First-principles data

| Compound | Symmetry | Case | Functional | Remark | Result |
|---|---|---|---|---|---|
| monoclinic PbCdAg12Mg10 | C2/m | - | LDA | - | D(E) averaged from about 0.4 eV below to about 0.4 eV above E_F 0.278 states/eV per atom |
| triclinic Ni2Ir8V | P-1 | - | PBEsol | - | D(E) averaged from about 0.4 eV below to about 0.4 eV above E_F 0.983 states/eV per atom |
| cubic Y4AsSe3 | Pm-3m | Cl at the Se position, on 1 of 12 sublattice sites | PBEsol | - | D(E) averaged from about 0.4 eV below to about 0.4 eV above E_F 0.456 states/eV per atom |
| ScPt2 | Fddd | Ni substituting for Pt (next to 6 Pt and 6 Sc), 1 in 16 | PBEsol | - | D(E) averaged from about 0.4 eV below to about 0.4 eV above E_F 0.364 states/eV per atom |
| monoclinic Sc4SbTeSeS | P2/m | - | BLYP | - | D(E) averaged from about 0.4 eV below to about 0.4 eV above E_F 0.546 states/eV per atom |
| tetragonal Al5Ru8Ti3 | I4mm | neutral missing Ru atom (site 4 of 4), simulation box of 32 atoms | r2SCAN | - | D(E) averaged from about 0.4 eV below to about 0.4 eV above E_F 0.575 states/eV per atom |
| orthorhombic Zn2CuTa | Cmmm | - | HSE12s+SOC | - | D(E) averaged from about 0.4 eV below to about 0.4 eV above E_F 0.310 states/eV per atom |
| orthorhombic Nb5Ge2Sb | Fmmm | As at the Sb position, on 1 of 4 sublattice sites | TM | - | D(E) averaged from about 0.4 eV below to about 0.4 eV above E_F 0.567 states/eV per atom |
| MnRh2Ga | Fm-3m | Ni substituting for Mn, 12.5% Ni | PBEsol | - | D(E) averaged from about 0.4 eV below to about 0.4 eV above E_F 0.619 states/eV per atom; degree of spin polarisation around E_F 58.43 %; net spin magnetic moment per cell 30.82 μ_B; maximum site-projected spin moment 3.485 μ_B |
| Ta3Nb2W5 | P2/m | - | OFR2 | - | D(E) averaged from about 0.4 eV below to about 0.4 eV above E_F 0.793 states/eV per atom |
| monoclinic In3Ag2Au3 | C2/m | neutral Au on the In site (next to 3 Ag, 5 Au and 2 In), simulation box of 24 atoms | LDA | - | D(E) averaged from about 0.4 eV below to about 0.4 eV above E_F 0.322 states/eV per atom |
| trigonal Cu2CaBaSi2 | P-3m1 | neutral interstitial Ca, simulation box of 24 atoms | optPBE-vdW | - | D(E) averaged from about 0.4 eV below to about 0.4 eV above E_F 0.517 states/eV per atom |
| Pd7Au | Fm-3m | Ni substituting for Pd (next to 2 Au and 10 Pd), 1 in 28 | rev-vdW-DF2 | - | D(E) averaged from about 0.4 eV below to about 0.4 eV above E_F 1.520 states/eV per atom; degree of spin polarisation around E_F -12.09 %; maximum site-projected spin moment 0.910 μ_B |
| rhombohedral Al10Ba7 | R-3m | - | SG4 | - | D(E) averaged from about 0.4 eV below to about 0.4 eV above E_F 0.505 states/eV per atom |
| tetragonal CoLaBN | P4/nmm | - | r2SCAN | - | D(E) averaged from about 0.4 eV below to about 0.4 eV above E_F 0.293 states/eV per atom |
| Ga3Al2N3As2 | R3m | Sn substituting for As (next to 4 Ga), 12.5% Sn | v2-sregTM | doubtful | D(E) averaged from about 0.4 eV below to about 0.4 eV above E_F 0.143 states/eV per atom |
| SrAgO2 | P4/mmm | - | PBEsol | doubtful: it relaxed to a cell whose proportions differ from the given one's by over 8% | D(E) averaged from about 0.4 eV below to about 0.4 eV above E_F 0.160 states/eV per atom; Voigt–Reuss–Hill shear modulus 52.34 GPa; Young's modulus E in the Hill approximation 134.8 GPa; Poisson's ratio (Hill) 0.288; polycrystalline longitudinal sound velocity 5.197 km s⁻¹; polycrystalline transverse sound velocity 2.836 km s⁻¹ |
| orthorhombic RhIr2W | Amm2 | Au at the Ir position (site 2 of 3), on 1 of 16 sublattice sites | r2SCAN | - | D(E) averaged from about 0.4 eV below to about 0.4 eV above E_F 0.610 states/eV per atom |
| Ca2Au3Ga4Al | C222 | In substituting for Ga (site 2 of 3), 1 in 12 | HSE06 | - | D(E) averaged from about 0.4 eV below to about 0.4 eV above E_F 0.347 states/eV per atom |
| orthorhombic Mo3Ti5N4 | Pmm2 | - | TM | - | D(E) averaged from about 0.4 eV below to about 0.4 eV above E_F 0.647 states/eV per atom |
| tetragonal PtCoFe6 | I4/mmm | Ga at the Pt position, on 1 of 4 sublattice sites | PBEsol | - | D(E) averaged from about 0.4 eV below to about 0.4 eV above E_F 0.778 states/eV per atom; degree of spin polarisation around E_F -35.50 %; net spin magnetic moment per cell 70.56 μ_B; maximum site-projected spin moment 2.724 μ_B |
| tetragonal Mn3V2Ta | P4/mmm | neutral Mn on the vanadium site, simulation box of 24 atoms | PBEsol | - | D(E) averaged from about 0.4 eV below to about 0.4 eV above E_F 0.661 states/eV per atom; degree of spin polarisation around E_F 18.35 %; net spin magnetic moment per cell 1.639 μ_B; maximum site-projected spin moment 1.774 μ_B |
| cubic SnCuPdSc | F-43m | Si at the Sn position, on 1 of 8 sublattice sites | HISS | - | D(E) averaged from about 0.4 eV below to about 0.4 eV above E_F 0.223 states/eV per atom |
| Mg14YSn | P-6m2 | - | N12-SX | - | D(E) averaged from about 0.4 eV below to about 0.4 eV above E_F 0.405 states/eV per atom |
| tetragonal CoWZrSi2 | I-4m2 | neutral Si on the W site, simulation box of 25 atoms | HSE06 | - | D(E) averaged from about 0.4 eV below to about 0.4 eV above E_F 0.344 states/eV per atom; degree of spin polarisation around E_F -7.90 %; net spin magnetic moment per cell 11.06 μ_B; maximum site-projected spin moment 2.260 μ_B |
| TlSe-type InGaSe2 | I4/mcm | neutral Ga-on-Se antisite, 32-atom cell | HSE06 | - | D(E) averaged from about 0.4 eV below to about 0.4 eV above E_F 0.091 states/eV per atom |
| tetragonal AlRh2Mg | P4/mmm | neutral Al on the Mg site, simulation box of 32 atoms | r2SCAN | - | D(E) averaged from about 0.4 eV below to about 0.4 eV above E_F 0.267 states/eV per atom |
| Y2VRh3 | R-3m | - | LDA | - | D(E) averaged from about 0.4 eV below to about 0.4 eV above E_F 0.650 states/eV per atom |
| monoclinic TaBa5N4F2 | Cm | S at the N position (4-fold site), on 1 of 12 sublattice sites | PBEsol | doubtful: it relaxed to a cell whose proportions differ from the given one's by over 8% | D(E) averaged from about 0.4 eV below to about 0.4 eV above E_F 0.253 states/eV per atom |
| Ca2Pt4CuSi3 | P-4m2 | neutral Cu-on-Pt antisite (site 3 of 3), 30-atom cell | HSE06 | - | D(E) averaged from about 0.4 eV below to about 0.4 eV above E_F 0.413 states/eV per atom |
| TiCu6Al6 | C2/m | Pb substituting for Al (site 2 of 3), 1 in 12 | HSE06 | - | D(E) averaged from about 0.4 eV below to about 0.4 eV above E_F 0.231 states/eV per atom |
| Ta3NbRu4 | P4/mmm | - | OFR2 | - | D(E) averaged from about 0.4 eV below to about 0.4 eV above E_F 0.816 states/eV per atom |